DFT results

Si0.5Ge0.5(100) with OH on the Si end and H on the Ge end of each dimer, placed on alternate sides of the row, reaction Ge-H* + Ru(tmm)(CO)3 → Ge-Ru(CO)3(tmm·H)* (Ru(tmm)(CO)3 = tricarbonyl(trimethylenemethane)ruthenium), 1.22 nm² cell | optB88-vdW//r2SCAN+rVV10 (remark: r2SCAN+rVV10 missed its lab check on barriers; one random arrangement of the alloy) | activation barrier (from the adsorbed state) 1.61 eV | transition-state energy (relative to the separated reactants) 0.87 eV
TiN(111), with a full layer of O in the places of the next N, and H on one O in three, carrying the product of O-H* + Ru(EtCp)2 → O-Ru(EtCp)* + EtCpH, reaction Ru(EtCp)* + H2 → RuH(EtCp)* + H* (with that H on an atom that held the fragment), 0.93 nm² cell, gas at 10 Pa | transition-state theory on rev-vdW-DF2//r2SCAN+rVV10 (remark: not checked against measurements; the precursor's own reaction is doubtful; the reference surface relaxed to a lower form) | Arrhenius activation energy of the reaction from the adsorbed state (250 °C) 0.59 eV | log10 of the rate constant of the reaction from the adsorbed state in s⁻¹ (250 °C) 5.4 | log10 of the reverse rate constant in s⁻¹ (250 °C) 12.9 | log10 of the forward rate per site in s⁻¹, ignoring the reverse reaction (250 °C) -1.8
Ru (0001), bare, H2O adsorbed on a full inhibitor layer of 1-hexyne (bound by BuCCH → C6H9* + ½ H2; 6.3 per nm²), 1.57 nm² cell | r2SCAN+rVV10 | shortest distance from the molecule's H to the surface's H 2.04 Å | net Bader charge of the adsorbed molecule -0.01 e
amorphous HfO2 surface bearing 6.7 OH groups per nm², tetraisopropoxohafnium adsorbed on a full inhibitor layer of acetic acid (bound by AcOH + OH* → C2H3O2* + H2O; 6.7 per nm²), less one molecule per cell,, 1.19 nm² cell | rev-vdW-DF2//r2SCAN+rVV10 (remark: not checked against measurements; a better pose may have been missed; crowded by its periodic images; one patch of a glass that a learned potential made) | molecular adsorption energy (negative if bound) -0.78 eV
clean (001) surface of C54-TiSi2, reaction C2H5O* + H2O → EtOH + OH* at a full inhibitor layer of ethanol (bound by EtOH → C2H5O* + H*; 5.1 per nm²), 1.57 nm² cell | RPBE//r2SCAN+rVV10 (remark: r2SCAN+rVV10 missed its lab check on layers' densities and losses; a barrierless path may exist; the reference surface relaxed to a lower form; the saddle may be that of another motion; the slab has a lower form; the surface rearranged as it relaxed) | activation barrier (from the adsorbed state) 0.32 eV | transition-state energy (relative to the separated reactants) 0.46 eV
Cu (111), bare, reaction Hf(OiPr)4 → Hf(OiPr)3* + OiPr* (Hf(OiPr)4 = tetraisopropoxohafnium) at a full inhibitor layer of acetic acid (bound by AcOH → C2H3O2* + ½ H2; 6.7 per nm²), 1.48 nm² cell, gas at 10 Pa | transition-state theory on r2SCAN+rVV10 (remark: not checked against measurements; a higher saddle may lie on the way; a surface atom is drawn up, over an unknown barrier; from a constrained structure, not a true saddle; the inhibitors move aside, over an unknown barrier; with estimated vibrations) | log10 of the prefactor of the reaction from the adsorbed state in s⁻¹ (250 °C) 11.9 | log10 of the rate constant of the reaction from the adsorbed state in s⁻¹ (250 °C) -12.9
a-Si3N4 surface bearing 4.3 NH2 groups and 4.3 NH groups per nm², reaction N-H* + Ru(EtCp)2 → N-Ru(EtCp)* + EtCpH (Ru(EtCp)2 = bis(ethylcyclopentadienyl)ruthenium) at a full inhibitor layer of octylphosphonic acid (bound by OctPO3H2 + NH2* → PC8H18O3* + NH3; 4.3 per nm²), 1.16 nm² cell | ωB97M-V//r2SCAN+rVV10 (remark: not checked against measurements; from a constrained structure, not a true saddle; its edge-sharing tetrahedra may be unusually reactive; one patch of a glass that a learned potential made; other bonds change too; the slab has a lower form) | transition-state energy (relative to the separated reactants) 7.34 eV | activation barrier (from the adsorbed state) 8.07 eV | shift of the transition-state energy by the inhibitor (inhibited less uninhibited surface, each at its best site) 5.36 eV
dried amorphous SiO2, with strained, exposed Si and 1.4 free OH per nm², reaction O-H* + HfCl4 → O-HfCl3* + HCl at a full inhibitor layer of (dimethylamino)trimethylsilane (bound by SiMe3(NMe2) → SiC3H9* + C2H6N*; 0.7 per nm²), 1.45 nm² cell, gas at 10 Pa | transition-state theory on r2SCAN+rVV10 (remark: not checked against measurements; one patch of a glass that a learned potential made; the slab has a lower form; with estimated vibrations) | log10 of the net rate per site in s⁻¹, ignoring competing reactions (150 °C) 3.6 | log10 of the net rate per site in s⁻¹, ignoring competing reactions (250 °C) 2.9 | log10 of the net rate per site in s⁻¹, ignoring competing reactions (350 °C) 2.4
Mo (110), bare, H2 adsorbed on a full inhibitor layer of trimethoxy(propyl)silane (bound by Si(nPr)(OMe)3 → SiC5H13O2* + CH2O* + ½ H2; 2.0 per nm²), 1.54 nm² cell | r2SCAN+rVV10 (remark: this method missed its lab check on layers' densities and losses) | molecular adsorption energy (negative if bound) -0.05 eV
W (110), bare, reaction C5H7N2* + H2O → IMe + OH* at a full inhibitor layer of 1,3-dimethylimidazol-2-ylidene (bound by IMe → C5H7N2* + ½ H2; 3.4 per nm²), 1.48 nm² cell, gas at 10 Pa | transition-state theory on r2SCAN+rVV10 (remark: this method missed its lab check on layers' densities and losses; other bonds change too; the loss may only thin the layer) | log10 of the net rate per site in s⁻¹, ignoring competing reactions (150 °C) -5.4 | log10 of the net rate per site in s⁻¹, ignoring competing reactions (250 °C) -2.9 | log10 of the net rate per site in s⁻¹, ignoring competing reactions (350 °C) -1.2 | log10 of the net rate per site in s⁻¹, ignoring competing reactions (450 °C) -0.5
Si(100)-(2×1), with one H on each dimer atom, carrying the product of Si-H* + Ru(C6H6)(chd) → Si-Ru(C6H6)(chd·H)*, reaction Ru(C6H6)(chd·H)* + H2 → RuH(C6H6)* + chd·H2, 1.18 nm² cell, gas at 10 Pa | transition-state theory on r2SCAN+rVV10 (remark: not checked against measurements; a higher saddle may lie on the way; a lower path may exist; the saddle covers only part of the step) | log10 of the prefactor of the reaction from the adsorbed state in s⁻¹ (250 °C) 11.4 | log10 of the rate constant of the reaction from the adsorbed state in s⁻¹ (250 °C) 2.2
amorphous Al2O3 surface bearing 7.2 OH groups per nm², reaction O-H* + MoCl5 → O-MoCl4* + HCl at a full inhibitor layer of octylphosphonic acid (bound by OctPO3H2 → OctPO3H2*; 4.5 per nm²), less one molecule per cell,, 1.11 nm² cell | HSE06-D3(BJ)//r2SCAN+rVV10 (remark: not checked against measurements; from a constrained structure, not a true saddle; one patch of a glass that a learned potential made; the reference layer relaxed to a lower form; the slab has a lower form; the true top may be higher) | transition-state energy (relative to the separated reactants) 0.30 eV | activation barrier (from the adsorbed state) 1.41 eV | shift of the transition-state energy by the inhibitor (inhibited less uninhibited surface, each at its best site) 1.75 eV
a-TiO2 (4.1 OH/nm²) after the reaction O-H* + Mo(NMe2)4 → O-Mo(NMe2)3* + HNMe2, H2 adsorbed, 1.46 nm² cell | r2SCAN+rVV10 (remark: one patch of a glass that a learned potential made; the precursor's own reaction is doubtful) | change in the cell's dipole moment on adsorption (positive if its positive end points outward) -0.01 e Å | zero-point correction to the adsorption energy 0.04 eV | harmonic entropy of adsorption (250 °C, 1 bar) -66 J/(mol K)
Co (0001), bare, reaction Hf(OiPr)4 → Hf(OiPr)3* + OiPr* (Hf(OiPr)4 = tetraisopropoxohafnium), 1.47 nm² cell, gas at 10 Pa | transition-state theory on r2SCAN+rVV10 (remark: this method missed its lab check on sticking probabilities; the product can fall back, so it assumes a further step that takes 1 s) | log10 of the net rate per site in s⁻¹, ignoring competing reactions (150 °C) 3.4 | log10 of the net rate per site in s⁻¹, ignoring competing reactions (250 °C) 3.0 | log10 of the net rate per site in s⁻¹, ignoring competing reactions (350 °C) 2.8 | log10 of the net rate per site in s⁻¹, ignoring competing reactions (450 °C) 2.5
bare NiSi(010), in the setting Pnma, whose b is the shortest axis, reaction Ru(EtCp)2 → Ru(EtCp)* + EtCp* (Ru(EtCp)2 = bis(ethylcyclopentadienyl)ruthenium) at a full inhibitor layer of (dimethylamino)trimethylsilane (bound by SiMe3(NMe2) → SiC5H14N* + ½ H2; 0.9 per nm²), 1.13 nm² cell, gas at 10 Pa | transition-state theory on rev-vdW-DF2//r2SCAN+rVV10 (remark: not checked against measurements; from a constrained structure, not a true saddle; the slab has a lower form; with estimated vibrations) | Arrhenius activation energy of the reaction from the adsorbed state (250 °C) 1.99 eV | log10 of the rate constant of the reaction from the adsorbed state in s⁻¹ (250 °C) -6.2 | log10 of the reverse rate constant in s⁻¹ (250 °C) -8.0 | log10 of the reaction probability per collision (250 °C) -14.9
Ge(100)-(2×1):H with one H per dimer atom, tricarbonyl(trimethylenemethane)ruthenium adsorbed, 1.28 nm² cell, gas at 10 Pa | transition-state theory on optB88-vdW//r2SCAN+rVV10 (remark: not checked against measurements) | log10 of the equilibrium fractional coverage by the intact molecule, ignoring reactions (250 °C) -8.7